Task: estimate the HSE06 result for a S–vacancy defect pair (S_As–Vac_Ga) in CuAu-I ordered InGaAs₂ (ordered alloy phase) (remark: S_As–v_Ga(0) may not be converged).
Answer: (0/−1) charge transition level above the VBM 0.05 eV and (0/−1) charge transition level below the CBM 0.58 eV

Q: What does DD-RSH-CAM give for a P vacancy defect (Vac_P) in Zn₇P₁₀ (Fdd2, no. 43) (16b site (0.04, 0.44, 0.86)) (remark: further charges may be stable)?
A: The (+1/−1) charge transition level above the VBM is 1.04 eV and the (+1/−1) charge transition level below the CBM is 1.03 eV.

Task: estimate the HSE06 result for Se vacancy in Ag2SiSe3 (P21/c) (site 4e at 0.04 0.75 0.85) (remark: further charges may be stable).
Answer: (+2/0) charge transition level above the VBM 0.27 eV and (+2/0) charge transition level below the CBM 1.42 eV

Q: What does r2SCAN+rVV10 with HSE06 band edges give for a P antisite on the S site (P_S) in HgIn₄P₄S (R3m, no. 160)?
A: The (+1/−1) charge transition level above the VBM is 0.15 eV and the (+1/−1) charge transition level below the CBM is 1.01 eV.

Task: estimate the HSE06 result for interstitial H in SiAsTe3 (R-3).
Answer: (+1/−1) charge transition level above the VBM 0.25 eV and (+1/−1) charge transition level below the CBM 0.77 eV

Q: What does DD-RSH-CAM give for an O vacancy defect (Vac_O) in Zn₄O(AsO₄)₂ (P2₁/c, no. 14) (at (0.49, 0.17, 0.01) on a 4e lattice site) (remark: further charges may be stable)?
A: The (+2/0) charge transition level above the VBM is 4.31 eV and the (+2/0) charge transition level below the CBM is 1.41 eV.

Q: What does DD-RSH-CAM give for a substitutional La impurity at the Ba site (La_Ba) in BaYCuTe₃ (Cmcm, no. 63)?
A: The (+1/0) charge transition level above the VBM is 1.33 eV and the (+1/0) charge transition level below the CBM is 0.03 eV.

Task: estimate the PBE0 result for a Si–Si defect pair (Si_Hf–Si_Hf) in monoclinic hafnium(IV) oxide (remark: some electrons of Si_Hf–Si_Hf(-4) may be the host's own; Si_Hf–Si_Hf(-4) may not be converged).
Answer: (−2/−4) charge transition level above the VBM 5.82 eV

Q: What does r²SCAN give for a F–vacancy defect pair (F_S–Vac_S) in molybdenite (moly disulfide) (P6₃/mmc, no. 194) (remark: at or just beyond a band edge in HSE06)?
A: The (−1/−2) charge transition level above the VBM is 1.23 eV.

Q: What does HSE06 give for La vacancy in La2Si2O7 (P1) (site 1a at 0.06 0.53 0.48)?
A: The (+1/0) charge transition level above the VBM is 1.06 eV and the (+1/0) charge transition level below the CBM is 5.10 eV.

Task: estimate the HSE06 result for a substitutional W impurity at the Ta site (W_Ta) in Bi₇Ta₃O₁₈ (P1, no. 1) (1a position with (x, y, z) = (0.83, 0.65, 0.79)).
Answer: (+1/0) charge transition level above the VBM 2.81 eV, (+1/0) charge transition level below the CBM 0.86 eV, (0/−1) charge transition level above the VBM 3.43 eV and (0/−1) charge transition level below the CBM 0.23 eV

Q: What does r2SCAN with HSE06 band edges give for a Si vacancy defect (Vac_Si) in tribarium silicate (Ba₃SiO₅) (I4/mcm, no. 140) (remark: further charges may be stable)?
A: The (+2/+1) charge transition level above the VBM is 0.57 eV, the (+2/+1) charge transition level below the CBM is 4.45 eV, the (+1/0) charge transition level above the VBM is 1.30 eV, the (+1/0) charge transition level below the CBM is 3.71 eV, the (0/−2) charge transition level above the VBM is 1.50 eV and the (0/−2) charge transition level below the CBM is 3.51 eV.

Task: estimate the r2SCAN+rVV10 with HSE06 band edges result for a S vacancy defect (Vac_S) in Ba₅Se₄S (Immm, no. 71) (remark: further charges may be stable).
Answer: (+2/+1) charge transition level above the VBM 1.56 eV, (+2/+1) charge transition level below the CBM 1.28 eV, (+1/0) charge transition level above the VBM 2.77 eV and (+1/0) charge transition level below the CBM 0.07 eV

Task: estimate the HSE06 result for an Al self-interstitial (Alᵢ) in aluminium nitride (AlN) (P4₂/mnm, no. 136) (remark: further charges may be stable).
Answer: (+3/+2) charge transition level above the VBM 3.73 eV, (+3/+2) charge transition level below the CBM 1.47 eV, (+2/+1) charge transition level above the VBM 3.75 eV, (+2/+1) charge transition level below the CBM 1.45 eV, (+1/−1) charge transition level above the VBM 4.66 eV and (+1/−1) charge transition level below the CBM 0.55 eV

Q: What does HSE06 give for a substitutional Mg impurity at the Cu site (Mg_Cu) in chalcopyrite CGSe (remark: further charges may be stable)?
A: The (+1/0) charge transition level above the VBM is 1.41 eV and the (+1/0) charge transition level below the CBM is 0.01 eV.

Q: What does r2SCAN with HSE06 band edges give for a Sn vacancy defect (Vac_Sn) in stannite-type copper zinc tin selenide?
A: The (+2/+1) charge transition level above the VBM is 0.11 eV and the (+2/+1) charge transition level below the CBM is 0.50 eV.

Q: What does r2SCAN with HSE06 band edges give for Ti on Ta's site in β-Li3TaO4 (C2/c) (remark: further charges may be stable)?
A: The (0/−1) charge transition level above the VBM is 1.42 eV, the (0/−1) charge transition level below the CBM is 4.79 eV, the (−1/−2) charge transition level above the VBM is 5.73 eV and the (−1/−2) charge transition level below the CBM is 0.48 eV.

Q: What does HSE06 give for Ho on Rb's site in Cs2Rb3Br5 (C2/m) (site 2a at 0 0 0) (remark: further charges may be stable; 4f levels left out)?
A: The (+2/+1) charge transition level above the VBM is 4.35 eV and the (+2/+1) charge transition level below the CBM is 0.85 eV.

Task: estimate the HSE06 result for a Te vacancy defect (Vac_Te) in BaAgScTe₂Se (Cmcm, no. 63) (remark: further charges may be stable; By its imaginary polar vibration the perfect crystal would distort at 0 K, and these numbers are for the undistorted form).
Answer: (+2/0) charge transition level above the VBM 0.71 eV and (+2/0) charge transition level below the CBM 0.53 eV

Task: estimate the r²SCAN result for Be on Ga's site next to a vacancy of As in zinc-blende GaAs (F-43m) (remark: the host may rearrange around Be_Ga–v_As(-2)).
Answer: (0/−2) charge transition level above the VBM 0.88 eV

Q: What does r2SCAN+rVV10 with HSE06 band edges give for a Se vacancy defect (Vac_Se) in tetraindium triselenide (In₄Se₃) (Pnnm, no. 58) (4g (0.34, 0.42, 0)) (remark: further charges may be stable)?
A: The (+2/0) charge transition level above the VBM is 0.00 eV and the (+2/0) charge transition level below the CBM is 0.60 eV.

Q: What does r2SCAN with HSE06 band edges give for a substitutional N impurity at the S site (N_S) in ZnGaAsS (R3m, no. 160)?
A: The (0/−1) charge transition level above the VBM is 0.04 eV and the (0/−1) charge transition level below the CBM is 1.87 eV.

Q: What does PBE0 give for an In–Sb defect pair (In_Sn–Sb_Sn) in rutile tin(IV) oxide (P4₂/mnm, no. 136)?
A: The (+1/0) charge transition level above the VBM is 0.65 eV.

Task: estimate the r2SCAN with HSE06 band edges result for a Nb vacancy defect (Vac_Nb) in zeta-diniobium pentoxide (remark: further charges may be stable).
Answer: (+3/+2) charge transition level above the VBM 1.20 eV, (+3/+2) charge transition level below the CBM 2.87 eV, (+2/0) charge transition level above the VBM 1.38 eV, (+2/0) charge transition level below the CBM 2.69 eV, (0/−1) charge transition level above the VBM 1.64 eV and (0/−1) charge transition level below the CBM 2.43 eV